DFT results

a-InGaZnO<sub>4</sub> (6.9 OH/nm²), O atom (bonded to C, and to Ga of the surface; accepting an H bond from O) of intact adsorbed hexafluoroacetylacetone (enol), coverage 0.86 per nm²
functional: PBEsol ΔSCF on r2SCAN+rVV10 geometries
remark: not checked against measurements; one small patch, and a learned potential made the glass; the surface is metastable, as it has a lower form; at best metastable, as a reacted form is lower; a bond of the surface opens
core-level O 1s binding-energy shift (relative to O bonded to C in gaseous Hhfac): -2.06 eV

α-cristobalite SiO<sub>2</sub>(101) surface with 4.9 single silanol groups per nm², O atom (in C3H9O3Si; bonded to 2 O) of the adsorbed product of the step O-SiMe3* + O3 → O-SiMe2(OOOMe)* (earlier: SiMe3(NMe2) binds at O-H and loses NMe2 as HNMe2), coverage 0.61 per nm²
functional: HSE06 ΔSCF on r2SCAN+rVV10 geometries
remark: not checked against measurements; the product may have lower forms; less sure, as electrons probably drifted into a level that the hole pulls down
core-level O 1s binding-energy shift (relative to O bonded to 2 O in gaseous O3): -6.35 eV

Mo(110)/m-HfO<sub>2</sub>(010)/Mo(110) stack with 5.6 extra O atoms per nm², O atom (bonded to 4 Hf at 2.12 to 2.24 Å; 4.3 Å into the monoclinic HfO2(010) from the electrode's outer plane) in a stack
functional: PBEsol ΔSCF on r2SCAN geometries
remark: atoms' shifts narrowly missed their lab check; one small model of the interface; the shift's zero is unsure by a few tenths of an eV
core-level O 1s binding-energy shift (relative to the mean line 3 to 5.5 Å from the metal in the monoclinic HfO2(010)): 0.08 eV
initial-state part of the O 1s shift (relative to the mean line 3 to 5.5 Å from the metal in the monoclinic HfO2(010)): 0.03 eV
final-state (screening) part of the O 1s shift (relative to the mean line 3 to 5.5 Å from the metal in the monoclinic HfO2(010)): 0.05 eV